1. Rh(111)/double-layer graphene coincidence interface containing Ta, one solute atom per 0.81 nm², matched at 13:16 surface cells, rotated by 13.9°, graphene strained by -1.6% and -1.6%: RPBE+D4 (remark: the same calculation in r2SCAN missed its lab check; an idealized interface, with no sites tried inside the graphene; its dispersion energy is unsure; its electronic state is unsure) Rice-Wang change in the work of separation per solute atom (negative if embrittling) (solute on the graphene fracture surface) 8.94 eV
2. W (bcc) sigma-5 (210)[001] symmetric tilt boundary containing Cu, one solute atom per 0.90 nm²: DFT-PBEsol (remark: only its sign in r2SCAN was checked against measurements) Rice-Wang change in the work of separation per solute atom (negative if embrittling) (solute at its most stable site on either fracture surface) -0.80 eV
3. Ta segregated at the Σ9 (114)[1-10] symmetric tilt grain boundary in fcc Ir, one solute atom per 1.25 nm²: DFT-r2SCAN (remark: only its sign was checked against measurements; the parted cell's thin grains changed as it relaxed) Rice-Wang change in the work of separation per solute atom (negative if embrittling) (solute left where the cleavage finds it) 0.69 eV, change in the work of separation per area (solute left where the cleavage finds it) 0.09 J/m²
4. Ti on the Si site at the tetragonal MoSi2(110)/Si-terminated 3C-SiC(111) coincidence interface, one solute atom per 0.71 nm², matched at 4:9 surface cells, rotated by 0.1°, SiC strained by -2% and -2.3%: DFT-r2SCAN (remark: this method missed its lab check; an idealized interface, with no sites tried inside the SiC; includes a transfer of charge that parted faces wouldn't have) Rice-Wang change in the work of separation per solute atom (negative if embrittling) (solute on the SiC fracture surface) 2.15 eV, change in the work of separation per area (solute on the SiC fracture surface) 0.49 J/m²